Calculations on a Si atom (bonded to 1 H at 1.48 Å, 1 N at 1.80 Å and 2 Si at 2.41 to 2.47 Å; bonded to the added H; 0.5 Å into the Si from the interface) at interstitial H (charge -1; 1.0 Å into the Si from the interface) in a stack of Si3N4 on Si(001) with HSE06 (remark: one small model of the interface) yield an intrinsic-atomic-orbital (IAO) charge of Si (ground state) of 0.42 e.

With HSE06, we obtain for a Si atom (bonded to 3 O at 1.62 to 1.65 Å and 1 Si at 2.56 Å; 1.3 Å from the defect's centre; 1.7 Å into the amorphous SiO2 from the interface) at an O vacancy (charge 0; 2.2 Å into the amorphous SiO2 from the interface) in a stack of SiO₂/strained-Si₀.₅Ge₀.₅(001) (in-plane lattice constant of Si) (remark: one small model of the interface; the alloy is an ordered stand-in) an intrinsic-atomic-orbital (IAO) charge of Si (ground state) of 1.39 e.